Compound; Case; Method; Effective coordination number around Eu; Mean bond length at Eu sites [Å]; Effective coordination number around Hf; Mean bond length at Hf sites [Å]; Effective coordination number around Zr; Mean bond length at Zr sites [Å]
monoclinic (P21/c) Hf0.5Zr0.5O2 with Eu on 18.8% of the cation sites and compensating vacancies on 4.69% of the O sites; stress-free, one quasi-random Hf13Zr13Eu6O61 cell; r2SCAN+rVV10; 6.6; 2.323; 6.6; 2.128; 6.2; 2.123